free-standing (010) slab of polar orthorhombic (Pca21) ZrO2 with 2 cation layers, polar axis c, with 2 H2O taken up on each face per 27 Å² cell
functional: r2SCAN+rVV10
remark: not checked against measurements
tensile surface stress along the 5.08 Å in-plane lattice vector (compression negative): -0.76 N/m
tension-positive surface stress at right angles to the cell's 5.08 Å side: -1.58 N/m
unsigned shear surface stress along the cell's 5.08 Å side: 0.00 N/m